Simulation summary

| compound | symmetry | system | theory | remark | result |
|---|---|---|---|---|---|
| Y8AsP3Sb4 | I4/mmm, No. 139 | - | r2SCAN | - | heat of formation -1.55 eV/atom |
| CaMgTi4O10 | Amm2, No. 38 | uniaxial strain ε = +0.5% along [001] | r²SCAN+D3(BJ) | - | average volume per atom 13.8 A^3/atom |
| C4H8N2O2Se | P-1, No. 2 | uniaxial strain ε = -1.5% along [010] | LDA | - | direction-averaged hole mass mh (harmonic mean) 3.575 m0 |
| ZrAu7 | Fm-3m, No. 225 | - | LDA | - | Poisson's ratio (Hill) 0.395; longitudinal wave velocity of the polycrystalline aggregate 3.823 km/s; speed of sound (shear waves, polycrystal) 1.593 km/s; elastic Debye temperature θD 208.3 K |
| Fe5Ge2 | C2/m, No. 12 | non-spin-polarized | RPA@PBEsol | doubtful: it includes the strain energy of another functional's geometry | energy difference E − E(FM start) 305.9 meV per Fe atom |
| Cu3BiO4 | P6_3/mmc, No. 194 | - | r²SCAN+D3(BJ) | - | N(E) within ~0.4 eV of EF 0.377 states/eV per atom; maximum site-projected spin moment 0.388 μ_B |
| Mg9Te2SeC9 | P-62m, No. 189 | - | SevenNet-l3i5 (machine-learned potential) | without LO-TO splitting | highest optical phonon frequency at Γ 1883 cm^-1 |
| In3CuO | P4/mbm, No. 127 | - | PBEsol | - | 589 nm reflectivity 68.09 %; n(589 nm) 2.003; k at 589 nm 4.011; n(193 nm) 0.845; k at 193 nm 1.705; lowest optical phonon frequency at Γ (imaginary shown as negative) -217.2 cm^-1 |
| Be2Zn3S3Te2 | R3m | - | PBEsol | - | average volume per atom 20.5 A^3/atom |
| VPt2SSe5 | P3m1, No. 156 | antiferromagnetic order between adjacent (0001) planes | r²SCAN+rVV10 | - | N(E) within ~0.4 eV of EF 0.390 states/eV per atom; maximum site-projected spin moment 1.695 μ_B |
| Ba2Cu2PSbF2 | P4mm, No. 99 | - | SevenNet-l3i5 (machine-learned potential) | - | G_Hill 19.99 GPa; VRH Young's modulus 53.76 GPa; elastic modulus C11 91.43 GPa; elastic modulus C12 30.06 GPa; elastic modulus C13 49.71 GPa; elastic modulus C33 79.44 GPa |
| Mo4GaGeC2 | P-6m2, No. 187 | uniaxial strain ε = -3% along [0001] | r2SCAN | - | mean lateral strain ε_lat 1.260 % |